{"formula": "OH-terminated amorphous HfO2 (6.7 OH nm⁻²)", "case": "reaction Hf(NMe2)4 → HfC8H24N4(H)* (in which the surface's O-H bond parts, with what it took from the surface in brackets; Hf(NMe2)4 = tetrakis(dimethylamido)hafnium) at a full inhibitor layer of 1,2-ethanedithiol (bound by ethanedithiol + OH* → C2H5S2* + H2O; 3.3 per nm²), 10 Pa gas pressure, 1.19 nm² cell", "xc": "transition-state theory on optB88-vdW//r2SCAN+rVV10", "remark": "not checked against measurements; one patch of a glass that a learned potential made; with estimated vibrations", "log10 of the rate constant of the reaction from the adsorbed state in s⁻¹ (250 °C)": 6.0}
{"formula": "TiN(111) with a full O overlayer on the next-layer N sites, a third of it H-terminated, carrying O-MoF5* from MoF6 + O-H* → O-MoF5* + HF", "case": "H2 adsorbed, cell footprint 0.93 nm²", "xc": "transition-state theory on r2SCAN+rVV10", "remark": "not checked against measurements", "Arrhenius activation energy of molecular desorption (250 °C) [eV]": 0.01, "log10 of the prefactor of molecular desorption in s⁻¹ (250 °C)": 12.5, "log10 of the rate constant of molecular desorption in s⁻¹ (150 °C)": 12.3, "log10 of the rate constant of molecular desorption in s⁻¹ (250 °C)": 12.4, "log10 of the rate constant of molecular desorption in s⁻¹ (350 °C)": 12.4, "log10 of the rate constant of molecular desorption in s⁻¹ (450 °C)": 12.4}